| Compound | Symmetry | Case | Functional | Volume [Å³ per atom] |
|---|---|---|---|---|
| intermetallic Ag4Sn | C2/m | biaxially strained by +1.2% in the (100) plane | MACE-MPA-0 (machine-learned potential) | 19.3 |